Calculated properties

Crystal; Symmetry; System; Functional; Result
CdBeTe2; #33; neutral tellurium monovacancy (V_Te), in the tellurium-rich limit; r²SCAN+rVV10; energy of formation 2.98 eV
ScTiN2; #129; -; r²SCAN; "crystal density 4.84 g cm⁻³; energy above the convex hull of competing phases 24 meV per atom; cohesive energy (E_coh) 6.61 eV per atom; DOS at the Fermi level 0.25 per eV per atom"